Calculated properties

HSE06+SOC gives holes in cubic AsPPt (space group P213) a Seebeck coefficient at 600 K (doping 1e+18 per cm³) of 607 μV/K, a Seebeck coefficient at 600 K (doping 1e+19 per cm³) of 410 μV/K, a Seebeck coefficient at 600 K (doping 1e+20 per cm³) of 224 μV/K and a Seebeck coefficient at 600 K (doping 1e+21 per cm³) of 78 μV/K.

HSE06+SOC predicts that n-type carriers in trigonal AlPSi (space group P3m1) has a Seebeck coefficient at 600 K (doping 1e+18 per cm³) of -584 μV/K, a Seebeck coefficient at 600 K (doping 1e+19 per cm³) of -387 μV/K, a Seebeck coefficient at 600 K (doping 1e+20 per cm³) of -200 μV/K and a Seebeck coefficient at 600 K (doping 1e+21 per cm³) of -76 μV/K.

r2SCAN+SOC gives holes in cubic Ga2In6O8Pt (space group Fm-3m) (remark: The undoped crystal's own electrons and holes change the coefficient by 10 μV/K or more up to 10¹⁸ per cm³ at 600 K and up to 10¹⁹ at 900 K, and the second set's often at heavier doping and lower temperature too. Those values, of which some even have their sign reversed, hang on the gap, and on giving electrons and holes the same relaxation time. r2SCAN usually makes a gap too narrow. HSE06 gives these bands a gap of 1.47 eV; The holes are so heavy that they may hop rather than move in bands, which the calculation assumes) a Seebeck coefficient at 600 K (doping 1e+18 per cm³) of 779 μV/K, a Seebeck coefficient at 600 K (doping 1e+19 per cm³) of 614 μV/K, a Seebeck coefficient at 600 K (doping 1e+20 per cm³) of 415 μV/K and a Seebeck coefficient at 600 K (doping 1e+21 per cm³) of 212 μV/K.

r2SCAN+SOC gives holes in tetragonal Li6O7Si2 (space group P-421m) (remark: The holes are so heavy that they may hop rather than move in bands, which the calculation assumes) a Seebeck coefficient at 600 K (doping 1e+18 per cm³) of 850 μV/K, a Seebeck coefficient at 600 K (doping 1e+19 per cm³) of 652 μV/K, a Seebeck coefficient at 600 K (doping 1e+20 per cm³) of 454 μV/K and a Seebeck coefficient at 600 K (doping 1e+21 per cm³) of 256 μV/K.

r2SCAN+SOC predicts that electrons in SrCa2As2 (space group P-3m1) has a Seebeck coefficient at 600 K (doping 1e+18 per cm³) of -662 μV/K, a Seebeck coefficient at 600 K (doping 1e+19 per cm³) of -464 μV/K, a Seebeck coefficient at 600 K (doping 1e+20 per cm³) of -272 μV/K and a Seebeck coefficient at 600 K (doping 1e+21 per cm³) of -112 μV/K.

HSE06+SOC predicts that n-type carriers in monoclinic AlF4K (space group P21/m) has a Seebeck coefficient at 600 K (doping 1e+18 per cm³) of -510 μV/K, a Seebeck coefficient at 600 K (doping 1e+19 per cm³) of -314 μV/K and a Seebeck coefficient at 600 K (doping 1e+20 per cm³) of -136 μV/K.

r2SCAN+SOC gives n-type carriers in double perovskite Ba2NaO6Re a Seebeck coefficient at 600 K (doping 1e+18 per cm³) of -697 μV/K, a Seebeck coefficient at 600 K (doping 1e+19 per cm³) of -499 μV/K, a Seebeck coefficient at 600 K (doping 1e+20 per cm³) of -303 μV/K and a Seebeck coefficient at 600 K (doping 1e+21 per cm³) of -123 μV/K.

HSE06+SOC gives holes in delta-AlF6K3 (remark: The holes are so heavy that they may hop rather than move in bands, which the calculation assumes) a Seebeck coefficient at 600 K (doping 1e+18 per cm³) of 892 μV/K, a Seebeck coefficient at 600 K (doping 1e+19 per cm³) of 694 μV/K, a Seebeck coefficient at 600 K (doping 1e+20 per cm³) of 496 μV/K and a Seebeck coefficient at 600 K (doping 1e+21 per cm³) of 296 μV/K.

HSE06+SOC predicts that n-type carriers in monoclinic S2SnSr (space group Cm) has a Seebeck coefficient at 600 K (doping 1e+18 per cm³) of -475 μV/K, a Seebeck coefficient at 600 K (doping 1e+19 per cm³) of -280 μV/K and a Seebeck coefficient at 600 K (doping 1e+20 per cm³) of -112 μV/K.

HSE06+SOC predicts that holes in Ag2Al2SeS3 (space group C2) has a Seebeck coefficient at 600 K (doping 1e+18 per cm³) of 777 μV/K, a Seebeck coefficient at 600 K (doping 1e+19 per cm³) of 579 μV/K, a Seebeck coefficient at 600 K (doping 1e+20 per cm³) of 381 μV/K and a Seebeck coefficient at 600 K (doping 1e+21 per cm³) of 186 μV/K.

r2SCAN+SOC predicts that n-type carriers in monoclinic Cu2GeS3 (remark: The undoped crystal's own electrons and holes change the coefficient by 10 μV/K or more up to 10¹⁸ per cm³ at 600 K and up to 10¹⁹ at 900 K, and the second set's often at heavier doping and lower temperature too. Those values hang on the gap, and on giving electrons and holes the same relaxation time. r2SCAN usually makes a gap too narrow. HSE06 gives these bands a gap of 1.20 eV) has a Seebeck coefficient at 600 K (doping 1e+18 per cm³) of -308 μV/K, a Seebeck coefficient at 600 K (doping 1e+19 per cm³) of -210 μV/K, a Seebeck coefficient at 600 K (doping 1e+20 per cm³) of -141 μV/K and a Seebeck coefficient at 600 K (doping 1e+21 per cm³) of -75 μV/K.

r2SCAN+SOC gives holes in monoclinic BaGaO5Ta (space group C2/c) a Seebeck coefficient at 600 K (doping 1e+18 per cm³) of 782 μV/K, a Seebeck coefficient at 600 K (doping 1e+19 per cm³) of 584 μV/K, a Seebeck coefficient at 600 K (doping 1e+20 per cm³) of 386 μV/K and a Seebeck coefficient at 600 K (doping 1e+21 per cm³) of 192 μV/K.

r2SCAN+SOC gives holes in Ca4Bi6O13 (space group Amm2) a Seebeck coefficient at 600 K (doping 1e+18 per cm³) of 695 μV/K, a Seebeck coefficient at 600 K (doping 1e+19 per cm³) of 497 μV/K, a Seebeck coefficient at 600 K (doping 1e+20 per cm³) of 304 μV/K and a Seebeck coefficient at 600 K (doping 1e+21 per cm³) of 133 μV/K.

HSE06+SOC predicts that electrons in IrSbSe (space group Pca21) has a Seebeck coefficient at 600 K (doping 1e+18 per cm³) of -532 μV/K, a Seebeck coefficient at 600 K (doping 1e+19 per cm³) of -336 μV/K, a Seebeck coefficient at 600 K (doping 1e+20 per cm³) of -161 μV/K and a Seebeck coefficient at 600 K (doping 1e+21 per cm³) of -90 μV/K.

HSE06+SOC predicts that n-type carriers in hexagonal In2S4Zn (space group P-3m1) has a Seebeck coefficient at 600 K (doping 1e+18 per cm³) of -414 μV/K, a Seebeck coefficient at 600 K (doping 1e+19 per cm³) of -220 μV/K and a Seebeck coefficient at 600 K (doping 1e+20 per cm³) of -56 μV/K.

r2SCAN+SOC predicts that electrons in YI3 (space group R-3) has a Seebeck coefficient at 600 K (doping 1e+18 per cm³) of -763 μV/K, a Seebeck coefficient at 600 K (doping 1e+19 per cm³) of -564 μV/K, a Seebeck coefficient at 600 K (doping 1e+20 per cm³) of -366 μV/K and a Seebeck coefficient at 600 K (doping 1e+21 per cm³) of -168 μV/K.

r2SCAN+SOC predicts that n-type carriers in monoclinic AsIrP (space group P21/c) (remark: The undoped crystal's own electrons and holes change the coefficient by 10 μV/K or more up to 10¹⁸ per cm³ at 900 K, and the second set's often at heavier doping and lower temperature too. Those values hang on the gap, and on giving electrons and holes the same relaxation time. r2SCAN usually makes a gap too narrow. HSE06 gives these bands a gap of 1.30 eV) has a Seebeck coefficient at 600 K (doping 1e+18 per cm³) of -606 μV/K, a Seebeck coefficient at 600 K (doping 1e+19 per cm³) of -410 μV/K, a Seebeck coefficient at 600 K (doping 1e+20 per cm³) of -223 μV/K and a Seebeck coefficient at 600 K (doping 1e+21 per cm³) of -107 μV/K.

r2SCAN+SOC gives holes in orthorhombic GeO8Ti3 (space group C222) a Seebeck coefficient at 600 K (doping 1e+18 per cm³) of 815 μV/K, a Seebeck coefficient at 600 K (doping 1e+19 per cm³) of 617 μV/K, a Seebeck coefficient at 600 K (doping 1e+20 per cm³) of 420 μV/K and a Seebeck coefficient at 600 K (doping 1e+21 per cm³) of 231 μV/K.

r2SCAN+SOC gives electrons in LaY2N3 (space group C2/m) (remark: The undoped crystal's own electrons and holes change the coefficient by 10 μV/K or more up to 10¹⁸ per cm³ at 600 K and up to 10¹⁹ at 900 K, and the second set's often at heavier doping and lower temperature too. Those values hang on the gap, and on giving electrons and holes the same relaxation time. r2SCAN usually makes a gap too narrow. HSE06 gives these bands a gap of 1.04 eV) a Seebeck coefficient at 600 K (doping 1e+18 per cm³) of -487 μV/K, a Seebeck coefficient at 600 K (doping 1e+19 per cm³) of -339 μV/K, a Seebeck coefficient at 600 K (doping 1e+20 per cm³) of -159 μV/K and a Seebeck coefficient at 600 K (doping 1e+21 per cm³) of -46 μV/K.

HSE06+SOC gives holes in orthorhombic As3In5Se3 (space group Pmm2) a Seebeck coefficient at 600 K (doping 1e+18 per cm³) of 617 μV/K, a Seebeck coefficient at 600 K (doping 1e+19 per cm³) of 420 μV/K, a Seebeck coefficient at 600 K (doping 1e+20 per cm³) of 228 μV/K and a Seebeck coefficient at 600 K (doping 1e+21 per cm³) of 74 μV/K.

r2SCAN+SOC predicts that n-type carriers in double perovskite AlNbO6Sr2 has a Seebeck coefficient at 600 K (doping 1e+18 per cm³) of -743 μV/K, a Seebeck coefficient at 600 K (doping 1e+19 per cm³) of -545 μV/K, a Seebeck coefficient at 600 K (doping 1e+20 per cm³) of -350 μV/K and a Seebeck coefficient at 600 K (doping 1e+21 per cm³) of -172 μV/K.

r2SCAN+SOC gives n-type carriers in chalcopyrite MgP2Sn a Seebeck coefficient at 600 K (doping 1e+18 per cm³) of -483 μV/K, a Seebeck coefficient at 600 K (doping 1e+19 per cm³) of -311 μV/K, a Seebeck coefficient at 600 K (doping 1e+20 per cm³) of -217 μV/K and a Seebeck coefficient at 600 K (doping 1e+21 per cm³) of -119 μV/K.

HSE06+SOC predicts that holes in trigonal Al2Ga3La3O14Sn (space group P321) has a Seebeck coefficient at 600 K (doping 1e+18 per cm³) of 794 μV/K, a Seebeck coefficient at 600 K (doping 1e+19 per cm³) of 596 μV/K, a Seebeck coefficient at 600 K (doping 1e+20 per cm³) of 398 μV/K and a Seebeck coefficient at 600 K (doping 1e+21 per cm³) of 202 μV/K.

HSE06+SOC gives holes in SbS (space group P-3m1) a Seebeck coefficient at 600 K (doping 1e+18 per cm³) of -32 μV/K, a Seebeck coefficient at 600 K (doping 1e+19 per cm³) of -23 μV/K, a Seebeck coefficient at 600 K (doping 1e+20 per cm³) of 62 μV/K and a Seebeck coefficient at 600 K (doping 1e+21 per cm³) of 25 μV/K.